Simulation summary

crystal  theory  shortest distance to an Ir atom at the most stable adsorption site [Å]  adatom height at the lowest-energy site, relative to the outermost atom of the clean surface [Å]  Bader charge at the most stable site [e]  magnitude of the Hirshfeld atomic spin population N↑ − N↓ of the adatom at the minimum-energy site [μB]  E<sub>hcp</sub> − E<sub>fcc</sub> [eV]
adsorbed Al monomer on compressively strained Ir(111) (3%, biaxial)  r2SCAN+rVV10  2.45  1.94  1.43  0.31  -0.025